According to SevenNet-0 (machine-learned potential), trigonal TiNb2O6 (space group P-3m1) has a wavenumber of the lowest-lying optical phonon at the Brillouin zone centre (negative if imaginary) of 107.7 1/cm.